| Crystal | Symmetry | Case | Theory | Remark | Result |
|---|---|---|---|---|---|
| Ba$_2$Rh$_2$Zn intermetallic | R$\bar{3}$m | -1.6% biaxial strain in the (0001) plane | DFT-HSE06 | doubtful | energy difference ΔE with respect to the unstrained lattice 7.216 meV/atom |
| PbF$_4$ (lead fluoride) | I4/mmm | +1% biaxial strain in the (001) plane | rev-vdW-DF2 | - | energy difference ΔE with respect to the unstrained lattice 1.845 meV/atom; mean biaxial stress (tension positive) 2.043 GPa |
| Ti$_4$ZnInO$_2$ (titanium zinc indium oxide) | P$\bar{6}$m2 | -1.2% biaxial strain in the (10-10) plane | PET-OMAD-S (machine-learned potential) | - | energy difference ΔE with respect to the unstrained lattice 3.166 meV/atom; mean biaxial stress (tension positive) -3.057 GPa |
| B20 CoSi | - | +2.4% uniaxial strain along [110] | DFT-r2SCAN | - | energy difference ΔE with respect to the unstrained lattice 6.029 meV/atom; stress along the uniaxial loading direction (positive for tension) 7.519 GPa |
| monoclinic Cu$_2$GeS$_3$ | Cc | +1.6% uniaxial strain along [001] | DFT-PBEsol | - | energy difference ΔE with respect to the unstrained lattice 1.334 meV/atom; stress along the uniaxial loading direction (positive for tension) 1.500 GPa |
| Si$_4$GeSn$_3$ | Pmm2 | +0.8% biaxial strain in the (010) plane | MACE-MPA-0 (machine-learned potential) | - | energy difference ΔE with respect to the unstrained lattice 0.984 meV/atom; mean biaxial stress (tension positive) 0.757 GPa |
| SnHfSiGeO7 | P1 | -3.6% uniaxial strain along [001], other dimensions held | rev-vdW-DF2 | - | energy difference ΔE with respect to the unstrained lattice 7.901 meV/atom; stress along the uniaxial loading direction (positive for tension) -5.023 GPa |
| Mg$_3$ZnO$_4$ (magnesium zinc oxide) | Pmmm | +1.2% biaxial strain in the (001) plane | DFT-PBEsol | - | energy difference ΔE with respect to the unstrained lattice 2.817 meV/atom; mean biaxial stress (tension positive) 4.220 GPa |
| Ga5P2As2Sb | R3m | +1% biaxial strain in the (10-10) plane | DFT-PBEsol | - | energy difference ΔE with respect to the unstrained lattice 1.770 meV/atom; mean biaxial stress (tension positive) 1.318 GPa |
| InB$_4$NAs$_4$ | R3m | -2.4% biaxial strain in the (10-10) plane | DFT-r2SCAN | - | energy difference ΔE with respect to the unstrained lattice 17.91 meV/atom; mean biaxial stress (tension positive) -8.790 GPa |
| wurtzite BeTe | - | -1.2% biaxial strain in the (0001) plane | DFT-PBEsol | - | energy difference ΔE with respect to the unstrained lattice 3.336 meV/atom; mean biaxial stress (tension positive) -1.873 GPa |
| HgCd$_3$O$_4$ (mercury cadmium oxide) | Pmmm | -1.5% uniaxial strain along [010] | BEEF-vdW | - | energy difference ΔE with respect to the unstrained lattice 0.988 meV/atom; stress along the uniaxial loading direction (positive for tension) -1.450 GPa |